Calculated properties

r²SCAN run on FeNi5 (space group Cmmm) finished: resistivity times mean free path along worst axis = 9.30 ×10⁻¹⁶ Ω m², spin polarisation of current = 64 %
r²SCAN+rVV10 run on ordered Rb0.4Na0.6I (space group C2/m) finished: mean electron mass = 0.33 electron masses
r²SCAN+rVV10 run on ordered CsYbAs0.5P0.5 (space group P4mm) finished: field gradient Vzz (As) = 3.53 ×10²¹ V/m², field gradient's asymmetry (As) = 0.00, quadrupole coupling size (As) = 26.6 MHz, highest NQR line (As) = 13.3 MHz, field gradient Vzz (P) = 1.46 ×10²¹ V/m², field gradient's asymmetry (P) = 0.00
r²SCAN run on YSc4Hf (space group Amm2) finished: volume = 25.6 Å³ per atom